First-principles data

A Zn atom (neighbours O at 1.90, 1.96 and 1.98 Å; nearest metal Zn at 3.14 Å; 2.8 Å from the defect) at interstitial H (charge +1; as a hydroxyl; nearest metals Zn at 2.3 Å, Ga at 2.4 Å, Zn at 2.8 Å, In at 3.0 Å and Ga at 3.1 Å) in am-InGaZnO4 was studied in r²SCAN (remark: such values missed their lab check; a learned potential made the glass; the structure isn't a minimum in HSE06; includes a lasting rearrangement of the glass), where its ⁶⁷Zn quadrupole coupling C_Q (eQV_zz/h) equals 33.6 MHz and its η (EFG) equals 0.63.